V_OH defect (one H inside an O vacancy) in amorphous InGaZnO<sub>4</sub>, charge +1, with H bonded to Ga at 1.60 Å, Zn at 2.00 Å, In at 2.40 Å, and 2.65 Å from the nearest O; r2SCAN meta-GGA (remark: a learned potential made the glass; this method's wavenumbers just missed their lab check); ω<sub>max</sub> of H (harmonic) 1755 cm-1; H Bader charge -0.47 e